Calculated properties

Calculations on TcRhSi₂ (Fm3̄m) with DFT (r2SCAN) yield a net spin moment of 0.00 μB per atom.